First-principles data

Task: estimate the revPBE result for the (010) surface of Na2CdSnSe4 (C2/m) (4.0 Å film).
Answer: valence band maximum below the vacuum level 5.5 eV

Q: What does HSE06@PBE give for a two-dimensional structure of Ga6Te5S (remark: doubtful)?
A: The valence band maximum below the vacuum level is 5.9 eV.

Task: estimate the rev-vdW-DF2 result for the BiLiSeTe (100) surface (Pmn21) (8.9-Å-thick slab).
Answer: valence band maximum below the vacuum level 5.0 eV

Task: estimate the PBE result for the 3C-silicon carbide (110) surface (F-43m) (d_slab = 9.2 Å, hydrogen termination).
Answer: valence band maximum below the vacuum level 5.1 eV

Task: estimate the PBE result for the rock-salt yttrium nitride (001) surface (Fm-3m) (14.7-Å-thick slab).
Answer: valence band maximum below the vacuum level 3.2 eV

Q: What does HSE06@PBE give for the HfSnO4 (100) surface (Cmmm) (6.8-Å-thick slab)?
A: The valence band maximum below the vacuum level is 8.9 eV.

Q: What does PBEsol+D3(BJ) give for a two-dimensional structure of ordered SnS0.5Se1.5 (P21/m) (2L)?
A: The valence band maximum below the vacuum level is 6.0 eV.

Q: What does LDA give for the perovskite magnesium metagermanate (001) surface (Pnma) (5.0-Å-thick slab)?
A: The valence band maximum below the vacuum level is 6.4 eV.

Task: estimate the HSE06 result for the diamond-cubic germanium (001) surface (Fd-3m) (d_slab = 5.8 Å, hydrogen termination).
Answer: valence band maximum below the vacuum level 5.6 eV

Q: What does r2SCAN give for a sheet of Bi5SbTe2Se7?
A: The valence band maximum below the vacuum level is 5.9 eV.

Q: What does PBE0@PBE give for the (11-20) surface of Li2TaNbO6 (R-3) (5.2 Å film)?
A: The valence band maximum below the vacuum level is 8.5 eV.

Task: estimate the PBE result for the B1 lead sulfide (001) surface (14.8-Å-thick slab).
Answer: valence band maximum below the vacuum level 4.2 eV
Experimentally, PbS (Fm-3m) has an ionisation energy of 5 eV (photoemission threshold).

Task: estimate the HSE06@PBE result for the (11-20) surface of LiGaAsI (R3m) (12.4 Å film).
Answer: valence band maximum below the vacuum level 5.5 eV

Q: What does PBE+D4 give for a two-dimensional structure of diphosphorus triselenide (P2Se3) (P21/c) (2L)?
A: The valence band maximum below the vacuum level is 5.3 eV.

Task: estimate the PBEsol result for the (001) surface of ZnWO4 (P2/c) (10.0 Å film).
Answer: valence band maximum below the vacuum level 7.8 eV

Q: What does r²SCAN+D3(BJ) give for a Bi-on-S substitution in a sheet of In6TeSe3S2 (1 in every 6 substituted) (remark: doubtful)?
A: The valence band maximum below the vacuum level is 5.9 eV.

Task: estimate the HSE06@PBE result for a two-dimensional structure of Ga2InSe3 (Cm) (2L) (remark: doubtful).
Answer: valence band maximum below the vacuum level 5.8 eV

Task: estimate the PBE0@PBE result for the Al2GaP2N (100) surface (Imm2) (9.0-Å-thick slab).
Answer: valence band maximum below the vacuum level 6.1 eV

Q: What does LAK give for the Pb3S2Se (11-20) surface (P-3m1) (8.4-Å-thick slab)?
A: The valence band maximum below the vacuum level is 4.8 eV.

Task: estimate the HSE06@PBE result for a two-dimensional structure of ordered W0.5Mo0.5Se2 (C2/m) (3L).
Answer: valence band maximum below the vacuum level 5.0 eV

Q: What does LAK give for a two-dimensional structure of GST124 (GeSb2Te4) (R3m) (layer count 1) (remark: doubtful)?
A: The valence band maximum below the vacuum level is 4.5 eV.

Q: What does PBE+D3 give for a two-dimensional structure of ZnMg2Cl6 (C2/m) (2L)?
A: The valence band maximum below the vacuum level is 7.9 eV.

Task: estimate the HSE06@PBE result for a two-dimensional structure of epsilon-molybdenum trioxide (layer count 1).
Answer: valence band maximum below the vacuum level 9.6 eV
Experimentally, MoO3 (Pnma) has an ionisation energy of 9.5 eV.

Task: estimate the r2SCAN result for the ordered AlAs0.5Sb0.5 (11-20) surface (P3m1) (10.4-Å-thick slab).
Answer: valence band maximum below the vacuum level 5.2 eV

Task: estimate the PBE result for a (001)-oriented surface of hafnium oxysulfide (HfOS) (P213) (5.6-Å-thick slab).
Answer: valence band maximum below the vacuum level 5.7 eV

Q: What does PBEsol give for the alpha-quartz germanium dioxide (0001) surface (9.4-Å-thick slab)?
A: The valence band maximum below the vacuum level is 8.1 eV.

Task: estimate the HSE06@PBE result for the (110) surface of LaSO (Cmce) (8.0 Å film).
Answer: valence band maximum below the vacuum level 4.4 eV

Q: What does PBEsol give for the (100) surface of HfO2 (P42/nmc) (7.1 Å film)?
A: The valence band maximum below the vacuum level is 5.8 eV.

Q: What does HSE06 give for the AlGa2As2Sb (11-20) surface (P3m1) (4.1-Å-thick slab)?
A: The valence band maximum below the vacuum level is 5.7 eV.

Q: What does HSE06@PBE give for the ordered Cd0.25Hg0.25Zn0.5S (010) surface (Cm) (3.9-Å-thick slab)?
A: The valence band maximum below the vacuum level is 6.9 eV.

Task: estimate the PBEsol result for the AlGaSe3 (010) surface (Cm) (3.8-Å-thick slab).
Answer: valence band maximum below the vacuum level 5.2 eV

Task: estimate the r²SCAN+rVV10 result for a two-dimensional structure of germanium monoxide (GeO) (P4/nmm) (2L).
Answer: valence band maximum below the vacuum level 5.2 eV